FeF$_{2}$(OH)(H$_{2}$O)$_{3}$⁻ (aq), octahedrally coordinated, four unpaired electrons, S = 2
functional: B3LYP-D4/C-PCM with 12 explicit outer waters
av. Fe–F bond distance: 2.089 Å
mean Fe–O(hydroxido) bond length: 2.021 Å
mean bond length ⟨Fe–O$_{w}$⟩: 2.281 Å
hydrogen-bond number N$_{HB}$ (donor: solute, acceptor: outer waters): 7
total number of HBs accepted from the outer solvating waters: 8